Simulation summary

Crystal, Space group, System, measured, Theory, Result
SiGe, P21, "neutral H interstitial, 32-atom cell", "Si0.5Ge0.5 (alloy, amorphous): optical gap 1.45 eV (film, hydrogenated a-Si,Ge:H, about 50 at.% Ge, glow discharge, Tauc plot)", HSE, theoretical widest gap near the Fermi level 0.624 eV; theoretical gap between filled and empty levels 0.000 eV
ordered InTe₀.₁₂₅Se₀.₁₂₅S₀.₇₅, Cm, -, -, GGA-PBE, theoretical widest gap near the Fermi level 1.232 eV; theoretical gap between filled and empty levels 1.232 eV
Na3VO4, I-42m, "Sn substituting for V, under +2.4% of biaxial strain in the (001) plane, 1 in 4", -, HSE, theoretical widest gap near the Fermi level 4.217 eV; theoretical gap between filled and empty levels 0.471 eV; net spin moment of the cell 1 μB; largest spin moment on one atom 0.226 μB
SiGe5N8, Cc, "neutral Si-on-Ge antisite (site 1 of 5), 28-atom cell", -, PBE0@PBE, theoretical widest gap near the Fermi level 4.975 eV; theoretical gap between filled and empty levels 4.975 eV
AlVC₂, R3m, "neutral vanadium-site vacancy, 28 atoms/cell", -, GGA-PBEsol, theoretical widest gap near the Fermi level 0.374 eV; theoretical gap between filled and empty levels 0.000 eV
ordered Mg₀.₇₅Zn₀.₂₅O, Pm3̄m, "neutral O-site vacancy (next to 6 Mg), 32 atoms/cell", -, HSE06@PBE, theoretical widest gap near the Fermi level 2.363 eV; theoretical gap between filled and empty levels 2.363 eV
Hg2Mg2S3Se, P3m1, "Al substituting for Hg (site 1 of 2), 12.5% Al", -, GGA-PBE, theoretical widest gap near the Fermi level 0.654 eV; theoretical gap between filled and empty levels 0.000 eV
Ge₂As₂Te₅, P3̄m1, -, -, GGA-PBEsol, theoretical widest gap near the Fermi level 0.295 eV; theoretical gap between filled and empty levels 0.295 eV
TiSiC2, R3m, -, -, HSE, theoretical widest gap near the Fermi level 2.217 eV; theoretical gap between filled and empty levels 2.217 eV
InAl₂P₃, P3m1, biaxially strained by -2.4% in the (0001) plane ({111} in cubic notation), -, PBE0, theoretical widest gap near the Fermi level 2.370 eV; theoretical gap between filled and empty levels 2.370 eV
rhombohedral indium monoselenide, -, -, "band gap 1.26 eV (γ, single crystal, 300 K, direct)", vdW-DF, theoretical widest gap near the Fermi level 0.440 eV; theoretical gap between filled and empty levels 0.440 eV
Al4PAsSb2, P1, -, -, HSE06@PBE, theoretical widest gap near the Fermi level 1.077 eV; theoretical gap between filled and empty levels 1.077 eV